{"compound": "HN(CH₃)₂ adsorbed on the Al-terminated (110) surface of γ-TiAl", "method": "optB88-vdW//rev-vdW-DF2", "remark": "the same calculation in rev-vdW-DF2 missed its lab check", "chemisorption or physisorption energy (negative if bound) [eV]": -1.19, "energy of formation from CH₄(g), NH₃(g) and H₂(g) [eV]": 0.69}